Task: estimate the r2SCAN+rVV10 result for bilayer CuTe2Cl.
Answer: work of adhesion (Wad) 0.326 J m⁻², shear stiffness Ks 20.8 GPa/nm and spacing between the closest atomic planes of the two layers 2.613 Å